First-principles data

Within HSE06 on r2SCAN+rVV10 geometries, antipolar orthorhombic (Pbca) Hf0.5Zr0.5O2 with Sr on 3.12% of the cation sites and compensating vacancies on 1.56% of the O sites (clamped to the polar phase's (001) plane at +1% biaxial strain, in its own lowest orientation, one quasi-random Zr16Hf15SrO63 cell) (remark: not checked against measurements) is found to have a HOMO energy relative to the polar Pca2_1 film, anion-aligned of -0.11 eV and a CBM relative to the polar Pca21 film's CBM, anion-aligned of 0.36 eV.